Simulation summary

RuPtPd2Si4 (space group Pm)
functional: GGA-PBE
mean distance between the ruthenium site and the 6 closest atoms: 2.459 Å

FeHf2NbO8 (space group Cmm2)
functional: GGA-PBEsol
mean atomic volume: 11.7 Å3/atom